Simulation summary

Formula; System; Theory; Remark; Initial-state energy relative to the isolated neutral dangling bond and gas-phase H2S [eV]; Energy of the reaction-path end point relative to the neutral dangling bond and H2S at infinite separation [eV]
Si dangling bond (two Si and one O back bonds) near the interface of HfO2 on Si(001) with a SiO2 interlayer; 0.6 Å into the Si from interface 1, the upper (001) face of Si against SiO2, total charge 0, reaction: Si• + H2S → Si-SH + H; HSE06 hybrid DFT; "one path at one site in one model; the released atom ends up bonded, not free; not checked against measurements"; 1.00; -0.01